Computed values

With r²SCAN, we obtain for Cu<sub>2</sub>YCa in P4/mmm a CIE L* of 72, a CIELAB red-green coordinate a* of 1, a b* of 11 and a CIE 1976 a,b chroma of 12.